Calculated properties

formula, symmetry, case, theory, r2SCAN BTE 4ph share of heat-carrying phonon scattering at T = 300 K [%], "mean free path above which phonons carry half of the heat at 300 K (Boltzmann transport, r²SCAN) [nm]"
monoclinic NbO2, "P2_1/c, No. 14", temperature: 300, r²SCAN, 3, 26.7